DFT results

Formula & Case & Functional & Remark & Initial-state O 1s core-level shift (CLS) from the mean O binding energy in the defect-free film [eV] & O 1s BE shift (initial state only, same atom, defective minus pristine) [eV] \\
\hline
non-crystalline InGaZnO$_{4}$ & O atom (bonded to 2 In and 2 Zn; 2.59 Å from the defect) at an O vacancy holding two H (charge 0; as two H on metals; the missing O was bonded to 3 In and 1 Zn; nearest metals In at 1.8 Å, Zn at 2.0 Å, In at 2.2 Å, In at 2.6 Å and Ga at 3.5 Å) & r2SCAN & not checked against measurements; a learned potential made the glass; includes a lasting rearrangement of the glass; with the core hole its sign may differ & 0.25 & -0.04 \\